| Formula | Symmetry | System | Functional | Remark | Result |
|---|---|---|---|---|---|
| hexagonal SnInTi4C2 (11-20) surface | P-6m2 | 4.7 Å slab | HSE06 | - | density of states within about 0.2 eV of the Fermi level 0.495 states/eV per atom |
| CoTeO3 | Pnma | (001) surface, 10.5 Å film | r²SCAN | not the ground state | surface energy 0.6 J/m² |
| monoclinic GaIn6 | C2/m | substitutional magnesium impurity at the indium site (Mg_In) (next to 2 Ga and 10 In), 1-in-24 replacement | GGA-PBEsol | - | lattice constant a 9.858 Å; lattice constant b 4.822 Å; lattice constant c 7.204 Å; mean distance from the doped site to its 12 nearest neighbours 3.224 Å; change in volume per atom -0.913 % |
| Pt3Ge2 | Cmcm | Re substituting for Pt (10-fold site), 1 in 18 | HSE06 | - | density of states within about 0.4 eV of the Fermi level 0.306 states/eV per atom |
| 3R-silver indium oxide | - | substitutional yttrium impurity at the indium site (Y_In), 1-in-7 replacement | r2SCAN+D3(BJ)-ATM | - | substitution energy -4.7 eV |
| monoclinic dipotassium cyanamide (100) surface | C2/m | 10.9 Å slab | r²SCAN | - | electron affinity 0.8 eV |
| CuAlS2 | P-4m2 | Co substituting for Cu, 1 in 16 | GGA-PBEsol | - | substitution energy 1.1 eV |
| ferroelectric RbH2PO4 | Fdd2 | S substituting for O (next to 1 H and 1 P), 1 in 16 | HSE06 | - | calculated widest gap near the Fermi level 5.539 eV; calculated gap between filled and empty levels 5.539 eV |
| La2BiO5 | C2 | N substituting for O (site 2 of 5), 1 in 20 | r2SCAN+D4 | - | net spin moment of the cell 1 μB; largest spin moment on one atom 0.768 μB |
| trigonal Pd2LaBaSb2 | P-3m1 | neutral barium-on-lanthanum antisite (Ba_La), calculated in a cell of 24 atoms | r²SCAN | - | mean outward shift of the defect site's first shell of neighbours 0.059 Å; largest shift of a host atom 0.079 Å |
| orthorhombic Sn2HfGeO8 | Immm | neutral oxygen vacancy (V_O) (next to 1 Ge, 1 Hf and 1 Sn), calculated in a cell of 24 atoms | HSE06 | - | calculated widest gap near the Fermi level 2.899 eV; calculated gap between filled and empty levels 2.899 eV |
| monoclinic GaAg2Sr2 (100) surface | C2/c | 20.0 Å slab | HSE06 | - | density of states within about 0.2 eV of the Fermi level 0.473 states/eV per atom |
| tetragonal Ni3Sb | I4/mmm | neutral antimony vacancy (V_Sb), calculated in a cell of 32 atoms | r²SCAN | - | density of states within about 0.4 eV of the Fermi level 1.121 states/eV per atom |
| orthorhombic Ag3Au13 | Amm2 | substitutional copper impurity at the silver site (Cu_Ag) (next to 2 Ag and 10 Au), 1-in-6 replacement | PET-OMat-S (machine-learned potential) | - | substitution energy 0.2 eV |
| Rb2PtH6 | Fm-3m | (110) surface, 11.9 Å film | HSE06 | - | calculated band gap 5.0 eV |
| orthorhombic copper germanium selenide | - | substitutional lithium impurity at the germanium site (Li_Ge), 1-in-5 replacement | GAM | - | density of states within about 0.4 eV of the Fermi level 0.388 states/eV per atom |
| orthorhombic Pt3W | Pmmn | neutral tungsten-on-platinum antisite (W_Pt) (site 2 of 2), calculated in a cell of 32 atoms | r²SCAN | - | density of states within about 0.4 eV of the Fermi level 0.598 states/eV per atom |
| orthorhombic MoMg3N3 | Cmcm | - | mBJ | - | calculated gap between filled and empty levels 0.000 eV |
| monoclinic NaP2SbS6 | P21 | substitutional arsenic impurity at the sulfur site (As_S) (site 5 of 6), 1-in-24 replacement | HSE06 | doubtful | calculated widest gap near the Fermi level 1.590 eV |
| orthorhombic W4TaTi3 (100) surface | Cmm2 | 4.7 Å slab | EAM (force field) | - | surface energy 2.3 J/m² |
| langasite-type SnGa5La3O14 | - | - | GGA-PBEsol | - | formation energy -2.5 eV per atom |
| monoclinic SnMnSe4 | C2/m | - | rVV10 | without LO-TO splitting | highest zone-center phonon frequency 246 cm⁻¹ |
| MoRh | P4/mmm | (110) surface, 9.6 Å film | r²SCAN | - | work function 4.5 eV |
| cubic MnCs2Cl6 | Fm-3m | - | GGA-PBEsol | - | net magnetic moment 0.3 μB per atom |